Calculated properties

Calculations on tetragonal PbBaCl2F2 in P4mm, no. 99 with r2SCAN, static, by perturbation theory yield a largest zero-frequency second-harmonic coefficient d for co-polarized fields of 1.79 pm/V and a static powder d_eff of 1.39 pm/V.

Calculations on ScP3O9 in Cc with r2SCAN, static, by perturbation theory yield a largest zero-frequency second-harmonic coefficient d for co-polarized fields of 0.92 pm/V and a static powder d_eff of 0.571 pm/V.